{"compound": "thermal ALD of Rh on Rh(111) using RhH(CO)4 and H2", "system": "doses: 10 Pa for 2 s then 100 Pa for 10 s, with 5 s purges", "method": "a mean-field microkinetic model on rev-vdW-DF2 (worse than guessing on published processes)", "remark": "this model missed its lab check; the model has no sink for the precursor's carbon, so any that stays limits growth; unlimited, CVD-like growth from an endless supply of gas, with solid C favoured", "net Rh atom uptake per ALD cycle at 200 °C [atoms/nm²]": 5200, "net Rh atom uptake per ALD cycle at 300 °C [atoms/nm²]": 150000}
{"compound": "thermal ALD of RhSi on Si-terminated MnP-type RhSi(011) (axes b < a < c) from [RhCl(CO)2]2, then SiH4, then H2", "system": "doses: 10 Pa for 2 s then 100 Pa for 10 s then 100 Pa for 10 s, with 5 s purges", "method": "a mean-field microkinetic model on r2SCAN+rVV10//rev-vdW-DF2 (worse than guessing on published processes)", "remark": "this model missed its lab check; growth from the precursor alone may be false; the model has no sink for the precursor's carbon, so any that stays limits growth; some by-products' volatility is assumed; saturation is unsure, as dense layers rebuild the surface; no growth of RhSi, with solid SiC favoured; that may be false, as this functional puts deposition too far uphill", "net Rh atom uptake per ALD cycle at 100 °C [atoms/nm²]": 0.00, "net Si atom uptake per ALD cycle at 100 °C [atoms/nm²]": 0.00}